DFT results

| crystal | method | remark | result |
|---|---|---|---|
| SiP$_2$ in bilayer form | r2SCAN+rVV10 | this method failed a lab check: normal stiffness | normal stiffness 45.5 GPa/nm |
| FeBr$_2$ in bilayer form | r2SCAN+rVV10 | this method failed a lab check: normal stiffness | normal stiffness 44.9 GPa/nm |
| SbS$_2$ in bilayer form | r2SCAN+rVV10 | - | normal stiffness 53.5 GPa/nm; shear stiffness 12.3 GPa/nm; gap between the layers' outermost nuclei 2.12 Å |
| Zr$_5$As$_2$Te$_4$ in bilayer form | r2SCAN+rVV10 | - | normal stiffness 44.0 GPa/nm; shear stiffness 16.8 GPa/nm; gap between the layers' outermost nuclei 3.26 Å |
| Au$_2$S in bilayer form | r2SCAN+rVV10 | - | normal stiffness 69.3 GPa/nm; shear stiffness 6.56 GPa/nm; gap between the layers' outermost nuclei 1.62 Å |
| TiCl$_3$ homobilayer (parent space group 151) | r2SCAN+rVV10 | this method failed a lab check: normal stiffness | normal stiffness 46.6 GPa/nm |
| Ca(OH)$_2$ in bilayer form | r2SCAN+rVV10 | this method failed a lab check: normal stiffness | normal stiffness 118 GPa/nm |
| AlOCl in bilayer form | r2SCAN+rVV10 | this method failed a lab check: normal stiffness | normal stiffness 47.6 GPa/nm |